Computed values

formula, symmetry, case, functional, remark, result, experimental value
Cu2MgSiS4, I-42m, "(105) surface, ending in Cu over S and Mg, from the bulk band edges", HSE06, -, ionization potential 5.91 eV, -
Dy2O3, Ia-3, "B on Dy's site, site 8a at 0 0 0", DD-RSH-CAM, 4f levels left out, transition level above valence band (+4/+3) 1.61 eV; transition level below conduction band (+4/+3) 5.30 eV; transition level above valence band (+1/0) 2.35 eV; transition level below conduction band (+1/0) 4.56 eV; transition level above valence band (0/-1) 6.13 eV; transition level below conduction band (0/-1) 0.78 eV, -
(131)-oriented LiLa4NiO8 surface, No. 65, "top layer half a layer of O, then 2 La", r²SCAN+U, -, filled surface states above valence top 0.20 eV; empty surface states below conduction bottom 0.50 eV; tensile surface stress averaged over directions 0.5 N/m, -
ε1-Cu3Ge, Pmmn, "(010) surface, ending in half a plane of CuGe over 2 Cu", r²SCAN, -, work function 4.54 eV, "Cu3Ge (ε1 (orthorhombic), Pmmn): work function = 4.47 eV (film, epitaxial on c-plane sapphire, twinned, average over surface, KPFM)"
Ga2TeS2, No. 9, "antisite Te on the Ga sublattice (Te_Ga), 4a site at (0, 0.07, 0)", r²SCAN+rVV10 with HSE06 band edges, -, transition level above valence band (-2/-3) 2.36 eV; transition level below conduction band (-2/-3) 0.17 eV, -
(131)-oriented Mn5Ir surface, No. 65, "top layer Mn5Ir, then Mn5Ir", r²SCAN, -, moment within spheres of topmost atoms (Mn) 3.96 μB, -
La2Hf2O7 pyrochlore, -, -, r²SCAN, -, energy of formation -3.85 eV per atom, -
(01-15)-oriented Ba3Ta2O8 surface, No. 166, "top layer O, then 2 O, from the bulk band edges", r²SCAN, -, electron affinity 1.31 eV, -
(010)-oriented SrCaYRuO6 surface, No. 7, "top layer O, then O and Sr", r²SCAN, -, moment within spheres of topmost atoms (Ru) 1.37 μB, -
zircon-type CaCrO4, -, Y-on-Ca substitution (Y_Ca), r²SCAN with HSE06 band edges, "further charges may be stable; Its formation energy is below zero at every Fermi level, so either the crystal takes up this defect in bulk, or a competing phase that would limit it isn't listed", zero phonon line (hole capture at charge 0) 2.57 eV; relaxation energy (hole capture at charge 0) 0.79 eV; mean phonon energy (hole capture at charge 0) 81 meV; lower bound on the Huang Rhys factor (hole capture at charge 0) 9.7; classical barrier to nonradiative capture (hole capture at charge 0) 0.99 eV; emission peak if radiative (hole capture at charge 0) 1.77 eV, -
(110)-oriented MnPd2As surface, No. 225, "top layer MnPd2As, then MnPd2As", r²SCAN, -, surface energy 0.90 J/m², -
zinc-blende GaAs, F-43m, Be on Ga's site next to Be on Ga's site, HSE06, -, binding energy (positive if they attract) (Be_Ga(-1) + Be_Ga(-1) → Be_Ga–Be_Ga(-2)) -0.32 eV, -
RbLiHfS3, No. 63, "vacant S site (Vac_S), Wyck. 8f, x/a = 0, y/b = 0.38, z/c = 0.54", r²SCAN with HSE06 band edges, further charges may be stable, unpaired electrons (charge +2) 0.00; unpaired electrons (charge +1) 1, -
GaP, -, "Co migration by the interstitial mechanism, zinc-blende, charge 0, unpaired electrons: 1", r²SCAN, "The search reached its limit of time before it had tried every likely hop, so a lower path is likelier than usual", migration barrier (in all three dimensions) 0.33 eV, -
(110)-oriented Nb2O3 surface, No. 15, "top layer O, then O and Nb", r²SCAN, -, outer atoms move out from slab middle (O) -0.05 Å, -
(110)-oriented Bi3RhO7 surface, No. 20, "top layer 3 O, then Bi2Rh2", r²SCAN, -, work function 4.25 eV, -
m-HfO2, -, vacancy–Li complex (Vac_Hf–Li_i), HSE06, the host may rearrange around v_Hf–Li_i(+2); a lower state of v_Hf–Li_i(+2) may be missing; shallow levels aren't counted, highest stable charge 2 e, -
4H-AlN, -, -, r²SCAN with HSE06 band edges, -, p type limit above valence band 0.35 eV; n type limit below conduction band -0.72 eV, -
monoclinic ZrO2, -, N–vacancy complex (N_O–Vac_O), HSE06, N_O–v_O(+6) may not be converged, binding energy (positive if they attract) (N_O(+4) + v_O(+2) → N_O–v_O(+6)) -0.69 eV, -
α-HgI2, P42/nmc, "(001) surface, ending in I over Hg, from the bulk band edges", r²SCAN+rVV10, -, ionization potential 6.20 eV, -
BN, -, "Al hopping between interstitial positions, zinc-blende, q = +3", r²SCAN, this method missed its lab check, migration barrier (in all three dimensions) 2.57 eV, -
(110)-oriented Ca2Ti3O8 surface, No. 12, "top layer O, then O and CaTi, from the bulk band edges", HSE06, -, ionization potential 7.15 eV, -
La2(C3H2O6)3·6H2O, No. 155, -, r²SCAN+rVV10, -, exfoliation energy 40.1 meV/Å²; exfoliation energy 62 meV/atom; exfoliation energy without relaxing the layer 87.4 meV/Å²; layer ionisation energy 6.70 eV, -
merenskyite (PdTe2), -, dilute limit of Cu doping, r²SCAN+rVV10, it replaces Pd; with a chemical potential of -1.05 eV for the replaced atom, heat of solution from its element 0.00 eV, -